Nb2Mn3Al [P6_3/mmc] was studied in PBEsol, where its electronic DOS in a window of about ±0.4 eV centered on the Fermi energy equals 1.166 states/eV per atom, its spin polarization near the Fermi level equals 40.04 %, its Hill shear modulus equals 61.84 GPa, its polycrystalline Young's modulus (Hill) equals 169.6 GPa, its elastic stiffness constant C11 equals 291.7 GPa and its elastic stiffness constant C12 equals 222.6 GPa.
Within HISS, TiNbPdZn [P4mm] is found to have an electronic DOS in a window of about ±0.4 eV centered on the Fermi energy of 0.500 states/eV per atom.